Q: What does mBEEF give for LaAu2ZnPb in P4/nmm?
A: The density of states within about 0.2 eV of the Fermi level is 0.299 states/eV per atom.

Task: estimate the r2SCAN meta-GGA result for Ta2In2C in R-3m.
Answer: density of states within about 0.2 eV of the Fermi level 0.354 states/eV per atom

Task: estimate the r2SCAN+D3(BJ) result for Hf2TaS5Te in P3m1 (+1.6% biaxial strain in the (0001) plane).
Answer: density of states within about 0.2 eV of the Fermi level 0.363 states/eV per atom and mean in-plane stress, positive in tension 2.218 GPa

Task: estimate the r2SCAN+rVV10 result for InNbS3 in P21/m.
Answer: density of states within about 0.2 eV of the Fermi level 0.201 states/eV per atom

Task: estimate the GGA-PBEsol result for Cu2GeS3 in Imm2 (under biaxial strain of +4.5% in the (100) plane).
Answer: density of states within about 0.2 eV of the Fermi level 0.079 states/eV per atom, energy relative to the unstrained cell 29.94 meV/atom and mean in-plane stress, positive in tension 5.874 GPa

Task: estimate the r2SCAN+rVV10 result for ZrNi2Ge in P63/mmc (under biaxial strain of +2.4% in the (0001) plane).
Answer: density of states within about 0.2 eV of the Fermi level 0.634 states/eV per atom

Q: What does mBEEF give for V5MnSi2 in P-4m2?
A: The density of states within about 0.2 eV of the Fermi level is 0.628 states/eV per atom.

Task: estimate the GGA-PBEsol result for CuIr7 in Fm-3m (under biaxial strain of -3% in the (001) plane) (remark: doubtful: the average over energy may be far from the value at the Fermi level itself, and can even change the other way).
Answer: density of states within about 0.2 eV of the Fermi level 1.204 states/eV per atom